PBEsol predicts that tetragonal WTeO6 [#123] has a bulk elastic modulus of 220 GPa.
LDA gives a 2D slab of GeSSe (+2.4% uniaxial strain in its plane, at right angles to a shortest lattice vector) (remark: doubtful) a workfunction of 5.54 eV.